Computed values

Compound, Symmetry, Theory, Remark, Result, measured
Hf20Zr6CoC27, Fm-3m, r²SCAN, -, volume 12.5 A^3/atom, -
Ti2FeSb3, P63/mmc, r²SCAN, -, maximum magnetic moment on an individual atom 2.79 μB; saturation magnetisation μ_0M_s 0.00 T; modulus of the electron spin polarization P(EF) 0.00 %; magnetic energy difference ΔE = E_other − EFM (lowest-energy other order) -152.4 meV per magnetic atom, -
monoclinic FeScAlCrTe6, Cm, r2SCAN+rVV10, -, E_form -0.58 eV per atom, -
tetragonal CaF2, I4_1/amd, r²SCAN, -, bulk modulus K 58 GPa, "CaF2 (cubic, Fm-3m): bulk modulus 88 GPa (polycrystal, 293 K)"
triclinic WSbO5, P-1, r2SCAN+rVV10, -, magnetic moment 0.00 μ_B/atom, -
tetragonal FrMoO3F(001), P4bm, r2SCAN+rVV10, -, specific surface energy 0.39 J/m^2, -
trigonal AlSiCN, P3m1, r²SCAN, -, volume 10.6 A^3/atom, -
cubic MnBe2(331), Fd-3m, r²SCAN, -, specific surface energy 2.83 J/m^2, -
cubic ZrCoAs, F-43m, r²SCAN, -, E_form -0.89 eV per atom, -
Ca4Nd4Cu3Al2O16, I4/mmm, r²SCAN, 4f moments left out, magnetic moment 0.00 μ_B/atom, -
orthorhombic YCoMnO5, Pbam, r2SCAN+U, -, volume 10.7 A^3/atom, -
TiMnH, P4/mmm, r²SCAN, -, magnetic moment 0.00 μ_B/atom, -